Calculated properties

## ordered Hf$_{0.5}$Zr$_{1.5}$S$_{3}$ (space group No. 12), Te$_\text{S}$ defect (site 2 of 2), site fraction 1/18
AM05 results
remark: doubtful: it includes the strain energy of another functional's geometry
substitution energy: 1.88 eV

## ScPt$_{2}$Sn (space group No. 194), Ga$_\text{Sn}$ defect, site fraction 1/8
optB88-vdW results
remark: doubtful: it includes the strain energy of another functional's geometry
substitution energy: -0.33 eV

## In$_{2}$Ga$_{2}$BAs$_{5}$ (space group No. 119), P$_\text{As}$ defect (next to 4 Ga), site fraction 1/25
optB88-vdW results
remark: doubtful: it includes the strain energy of another functional's geometry
substitution energy: -0.10 eV

## Li$_{5}$HF$_{4}$ (space group No. 166), Pd$_\text{Li}$ defect (site 2 of 3), site fraction 1/20
PBEsol results
substitution energy: 2.69 eV

## Mg$_{4}$ScSe$_{5}$ (space group No. 139), Cd$_\text{Mg}$ defect (site 2 of 2), site fraction 1/20
r2SCAN+SOC results
remark: doubtful: it includes the strain energy of another functional's geometry
substitution energy: 1.57 eV

## MgYCu$_{4}$ (space group No. 216), Au$_\text{Cu}$ defect, site fraction 1/16
r2SCAN-L results
remark: doubtful: it includes the strain energy of another functional's geometry
substitution energy: -0.54 eV

## AgZn$_{2}$GaSe$_{4}$ (space group No. 6), In$_\text{Ga}$ defect, site fraction 1/4
HSE06 results
substitution energy: 0.00 eV

## MgC2 (space group P42/mnm), Ru substituting for Mg, 1 in 16
PET-OMat-S (machine-learned potential) results
substitution energy: 2.43 eV

## La$_{2}$Ir$_{2}$Ni (space group No. 12), Co$_\text{Ir}$ defect, site fraction 1/12
r2SCAN+rVV10 results
remark: doubtful: it includes the strain energy of another functional's geometry
substitution energy: 1.57 eV

## Ca$_{6}$Pd$_{5}$ (space group No. 12), Pt$_\text{Pd}$ defect (site 1 of 3), site fraction 1/15
LDA results
remark: doubtful: it includes the strain energy of another functional's geometry
substitution energy: -0.58 eV

## Ru$_{2}$IrCuAl$_{2}$ (space group No. 123), In$_\text{Ru}$ defect, site fraction 1/8
PBEsol results
remark: doubtful
substitution energy: 0.03 eV

## Ni6In2N (space group Fm-3m), Sn substituting for In, 1 in 8
HSE06 results
substitution energy: -0.07 eV

## MgTi5Ni6 (space group C2/m), Ta substituting for Ti (site 2 of 3), 1 in 10
rev-vdW-DF2 results
remark: doubtful: it includes the strain energy of another functional's geometry
substitution energy: 0.61 eV

## Mn3Co (space group P63/mmc), Ni substituting for Mn, 1 in 18
SevenNet-0 (machine-learned potential) results
substitution energy: 0.02 eV

## RbAuC$_{2}$ (space group No. 123), Sr$_\text{Rb}$ defect, site fraction 1/8
r2SCAN results
substitution energy: -0.71 eV

## K$_{2}$SrSnCl$_{6}$ (space group No. 146), Na$_\text{K}$ defect (site 2 of 2), site fraction 1/6
rMS-RPBEl results
remark: doubtful: it includes the strain energy of another functional's geometry
substitution energy: 0.46 eV